DFT results

According to PBEsol, Ir4CoPtNi2 (space group P-4m2) (1 + 1 superlattice) has a Debye temperature ΘD from the average sound velocity of 424.9 K. According to r2SCAN, In8TeSeS2 (space group Pmm2) (1 + 1 superlattice) (remark: doubtful) has a N(E) within ~0.4 eV of EF of 0.240 states/eV per atom.